Calculated properties

Task: estimate the r2SCAN-D4//ωB97X-D3(BJ) result for the gas-phase dissociative ionization e⁻ + BCl(NMe3) → BCl + NMe3⁺ + 2 e⁻ (remark: not checked against measurements).
Answer: reaction threshold energy from thermochemistry at 0 K 8.09 eV

Task: estimate the PBE0-D3(BJ)//ωB97X-D3(BJ) result for the gas-phase ion-pair formation e⁻ + SiPhCl3 → SiPhCl2⁺ + Cl⁻ + e⁻ (remark: not checked against measurements).
Answer: reaction threshold energy from thermochemistry at 0 K 7.94 eV

Task: estimate the ωB97M-V//ωB97X-D3(BJ) result for the gas-phase ion-pair formation e⁻ + Cl2 → Cl⁺ + Cl⁻ + e⁻ (parent molecule: chlorine) (remark: not checked against measurements).
Answer: reaction threshold energy from thermochemistry at 0 K 11.90 eV

Q: What does B2GP-PLYP-D3(BJ)//ωB97X-D3(BJ) give for the gas-phase dissociative electron attachment e⁻ + As(OMe) → As + OCH3⁻ (remark: not checked against measurements)?
A: The reaction threshold energy from thermochemistry at 0 K is 1.23 eV.

Q: What does ωB97M-V//ωB97X-D3(BJ) give for the gas-phase dissociative electron attachment e⁻ + In(C5Me5) → In⁻ + C5Me5 (remark: not checked against measurements; an atom's spin-orbit lowering may be too small)?
A: The reaction threshold energy from thermochemistry at 0 K is 2.59 eV.

Q: What does ωB97M-V//ωB97X-D3(BJ) give for the gas-phase dissociative electron attachment e⁻ + WF6(SMe2) → WF5(SMe2)⁻ + F (remark: not checked against measurements)?
A: The reaction threshold energy from thermochemistry at 0 K is 1.83 eV.

Q: What does r2SCAN-D4//ωB97X-D3(BJ) give for the gas-phase dissociative ionization e⁻ + SnF2Br → SnFBr + F⁺ + 2 e⁻ (remark: not checked against measurements)?
A: The reaction threshold energy from thermochemistry at 0 K is 20.53 eV.

Task: estimate the PBE0-D3(BJ)//ωB97X-D3(BJ) result for the gas-phase electron-impact dissociative ionization CF2I2 + e⁻ → F⁺ + CFI2 + 2e⁻.
Answer: reaction threshold energy from thermochemistry at 0 K 22.01 eV

Task: estimate the PBE0-D3(BJ)//ωB97X-D3(BJ) result for the gas-phase ion-pair formation e⁻ + PtBr2(CO)2 → PtBr2(CO)⁻ + CO⁺ + e⁻ (remark: not checked against measurements).
Answer: reaction threshold energy from thermochemistry at 0 K 12.65 eV

Q: What does r2SCAN-D4//ωB97X-D3(BJ) give for the gas-phase dissociative electron attachment e⁻ + NiOBr → NiBr + O⁻ (remark: not checked against measurements)?
A: The reaction threshold energy from thermochemistry at 0 K is 2.69 eV.

Q: What does B2GP-PLYP-D3(BJ)//ωB97X-D3(BJ) give for the gas-phase dissociative ionization e⁻ + InH(NMe2)2 → In(NMe2)2⁺ + H + 2 e⁻ (remark: not checked against measurements; a ground state's spin is unsure)?
A: The reaction threshold energy from thermochemistry at 0 K is 9.18 eV.

Q: What does PBE0-D3(BJ)//ωB97X-D3(BJ) give for the gas-phase dissociative ionization e⁻ + Hf(EtCp)(NMe2)3 → Hf(NMe2)3 + EtCp⁺ + 2 e⁻ (remark: not checked against measurements; a ground state's spin is unsure)?
A: The reaction threshold energy from thermochemistry at 0 K is 12.00 eV.

Task: estimate the B2GP-PLYP-D3(BJ)//ωB97X-D3(BJ) result for gas-phase negative ion formation via e⁻ + Si2F6 → SiF3SiF2 + F⁻ (parent molecule: hexafluorodisilane) (remark: not checked against measurements).
Answer: reaction threshold energy from thermochemistry at 0 K 3.42 eV

Q: What does B2GP-PLYP-D3(BJ)//ωB97X-D3(BJ) give for the gas-phase ion-pair formation e⁻ + Al(C5Me5) → Al⁺ + C5Me5⁻ + e⁻ (remark: not checked against measurements)?
A: The reaction threshold energy from thermochemistry at 0 K is 8.41 eV.

Q: What does PBE0-D3(BJ)//ωB97X-D3(BJ) give for the OCH2CF3⁻ + ZnCl fragmentation channel in DEA to gaseous ZnCl(OCH2CF3) (remark: not checked against measurements)?
A: The reaction threshold energy from thermochemistry at 0 K is 1.18 eV.

Task: estimate the B2GP-PLYP-D3(BJ)//ωB97X-D3(BJ) result for the SiH3⁺ + Sn(SiH3)3 + 2e⁻ fragmentation channel of gas-phase Sn(SiH3)4 under electron impact (remark: not checked against measurements).
Answer: reaction threshold energy from thermochemistry at 0 K 10.77 eV

Task: estimate the B2GP-PLYP-D3(BJ)//ωB97X-D3(BJ) result for the gas-phase dissociative electron attachment e⁻ + Si(vinyl) → Si⁻ + C2H3 (remark: not checked against measurements).
Answer: reaction threshold energy from thermochemistry at 0 K 2.16 eV

Q: What does CCSD(T)//ωB97X-D3(BJ) give for the gas-phase dissociative electron attachment e⁻ + RuCpCl → RuCl + Cp⁻ (remark: not checked against measurements; some of this molecule's thresholds have a large triples correction)?
A: The reaction threshold energy from thermochemistry at 0 K is 3.03 eV.

Task: estimate the r2SCAN-D4//ωB97X-D3(BJ) result for the gas-phase electron-impact dissociative ionization e + GeH(OH)2 → GeH(OH)⁺ + OH + 2e (remark: not checked against measurements).
Answer: reaction threshold energy from thermochemistry at 0 K 11.76 eV

Q: What does r2SCAN-D4//ωB97X-D3(BJ) give for the gas-phase ion-pair formation e⁻ + SnF4(NMe3) → SnF3(NMe3)⁺ + F⁻ + e⁻ (remark: not checked against measurements)?
A: The reaction threshold energy from thermochemistry at 0 K is 8.76 eV.

Q: What does CCSD(T)//ωB97X-D3(BJ) give for the gas-phase dissociative electron attachment e⁻ + nBuSH → CH3CH2CH2CHSH⁻ + H (parent molecule: 1-butanethiol) (remark: not checked against measurements)?
A: The reaction threshold energy from thermochemistry at 0 K is 3.34 eV.

Task: estimate the ωB97M-V//ωB97X-D3(BJ) result for the gas-phase dissociative electron attachment e⁻ + HCOOMe → CH2OCHO⁻ + H (parent molecule: methyl formate) (remark: not checked against measurements).
Answer: reaction threshold energy from thermochemistry at 0 K 3.40 eV

Q: What does PBE0-D3(BJ)//ωB97X-D3(BJ) give for the gas-phase dissociative ionization e⁻ + CuH(acac) → Cu(acac)⁺ + H + 2 e⁻ (acac: acetylacetonato) (remark: not checked against measurements)?
A: The reaction threshold energy from thermochemistry at 0 K is 9.42 eV.

Task: estimate the B2GP-PLYP-D3(BJ)//ωB97X-D3(BJ) result for the gas-phase ion-pair formation e⁻ + Sc(OMe)3 → Sc(OMe)2⁺ + OCH3⁻ + e⁻ (remark: not checked against measurements).
Answer: reaction threshold energy from thermochemistry at 0 K 9.13 eV